With scalar-relativistic r2SCAN, we obtain for the C–Al pair (neutral atoms, isolated) (minimum-energy electronic state among those found) a ΔE from the lowest to the next-lowest electronic configuration found at R = 0.25 Å of 0.44 eV, a ΔE from the lowest to the next-lowest electronic configuration found at R = 0.3 Å of 0.28 eV, a ΔE from the lowest to the next-lowest electronic configuration found at R = 0.35 Å of 0.05 eV, a ΔE from the lowest to the next-lowest electronic configuration found at R = 0.4 Å of 0.56 eV, a ΔE from the lowest to the next-lowest electronic configuration found at R = 1.1 Å of 0.98 eV and a ΔE from the lowest to the next-lowest electronic configuration found at R = 1.2 Å of 0.08 eV.